Sr2Ga2SiO7 in P21 by r2SCAN (remark: signs depend on the cell's orientation) -> piezoelectric coefficient d14 -0.1 pC/N, piezoelectric coefficient d16 -0.6 pC/N, piezoelectric coefficient d21 -0.5 pC/N, piezoelectric coefficient d22 -0.4 pC/N, piezoelectric coefficient d23 0.4 pC/N, piezoelectric coefficient d25 3.0 pC/N
monoclinic GaPO2S2 in C2, No. 5 by r2SCAN (remark: signs depend on the cell's orientation) -> piezoelectric coefficient d34 -3.6 pC/N, piezoelectric coefficient d36 -2.3 pC/N
orthorhombic Cu3NbTe2Se2 in Cmm2, No. 35 by r2SCAN+rVV10 and r2SCAN (remark: signs depend on the cell's orientation) -> piezoelectric coefficient d15 4.8 pC/N, piezoelectric coefficient d24 -5.7 pC/N, piezoelectric coefficient d31 0.8 pC/N, piezoelectric coefficient d32 -2.9 pC/N, piezoelectric coefficient d33 0.2 pC/N
orthorhombic Ca2MnAs2 in Cmc21, No. 36 by r2SCAN and PBEsol+U (remark: signs depend on the cell's orientation) -> piezoelectric coefficient d15 -1.4 pC/N, piezoelectric coefficient d24 -9.6 pC/N, piezoelectric coefficient d31 0.4 pC/N, piezoelectric coefficient d32 -9.2 pC/N, piezoelectric coefficient d33 11.8 pC/N
tetragonal K2VO(P2O7) in P4bm, No. 100 by r2SCAN+U and HSE06 (remark: signs depend on the cell's orientation) -> piezoelectric coefficient d15 12.1 pC/N, piezoelectric coefficient d31 -0.6 pC/N, piezoelectric coefficient d33 5.7 pC/N
TiRhSn in Cm by r2SCAN (remark: signs depend on the cell's orientation) -> piezoelectric coefficient d31 2.6 pC/N, piezoelectric coefficient d32 3.6 pC/N, piezoelectric coefficient d33 -4.2 pC/N, piezoelectric coefficient d35 -4.1 pC/N
monoclinic Ag2HgGeSeS3 in Cm, No. 8 by r2SCAN (remark: signs depend on the cell's orientation) -> piezoelectric coefficient d11 -4.7 pC/N, piezoelectric coefficient d12 6.4 pC/N, piezoelectric coefficient d13 2.5 pC/N, piezoelectric coefficient d15 18.8 pC/N, piezoelectric coefficient d24 -19.3 pC/N, piezoelectric coefficient d26 6.8 pC/N
hexagonal lithium potassium sulfate by r2SCAN (remark: signs depend on the cell's orientation) -> piezoelectric coefficient d14 -0.9 pC/N, piezoelectric coefficient d15 4.2 pC/N, piezoelectric coefficient d31 2.3 pC/N, piezoelectric coefficient d33 -3.8 pC/N [experiment: piezoelectric coefficient d15 0.9 pC/N, piezoelectric coefficient d31 -2.35 pC/N, piezoelectric coefficient d33 5.2 pC/N]